First-principles data

Formula  Space group  Theory  Remark  Enthalpy of formation [eV per atom]
trigonal Nb₂ReSe₄Te₂  P3m1, #156  rev-vdW-DF2  -  -0.51
Sr$_4$Sb$_2$O  No. 107  DFT (PBEsol)  -  -1.62
ZnY2Cu2  P4/mbm  r2SCAN-L  doubtful: it includes the strain energy of another functional's geometry  -0.27
Ta$_6$CN$_5$  No. 38  HSE06 hybrid DFT  doubtful: it includes the strain energy of another functional's geometry  -1.20
Cr$_3$AgO$_8$  No. 12  DFT (PBEsol)  -  -1.65
ordered Hf$_{0.75}$Ti$_{0.25}$Se$_{1.75}$Te$_{0.25}$  No. 156  r2SCAN+rVV10  -  -1.44
ZnSnCl$_6$  No. 149  r2SCAN meta-GGA  -  -1.13
Ba$_2$NbO$_4$  No. 139  WC  doubtful: it includes the strain energy of another functional's geometry  -2.85
PdSn$_3$P$_4$  No. 7  MS2  doubtful: it includes the strain energy of another functional's geometry  0.02
YNaO$_2$  No. 194  DFT-LDA  -  -3.00
Ba$_2$LaBiO$_6$  No. 148  r2SCAN meta-GGA  -  -2.65
Ti$_5$Cr  No. 65  r2SCAN meta-GGA  -  0.08
Sn$_2$C$_7$Si  No. 8  DFT (PBEsol)  -  0.90
MoGa  No. 141  vdW-DF-C09  doubtful: it includes the strain energy of another functional's geometry  0.18
Ti$_2$Ta$_5$  No. 139  MACE-MPA-0 (machine-learned potential)  -  0.04
Sn2Cd2S3Se  Pmm2  r2SCAN meta-GGA  -  -0.41